Calculated properties

| Compound | Symmetry | Case | Method | Remark | ΔHf (EF = E_VBM + Eg/2) [eV] |
|---|---|---|---|---|---|
| lithium thallium oxide (Li₅TlO₄) | P4₂/nmc, no. 137 | Li vacancy, Wyckoff position 4d (0.25, 0.25, 0.15), growth conditions most favorable for the defect | r²SCAN with HSE06 band edges | further charges may be stable | 1.09 |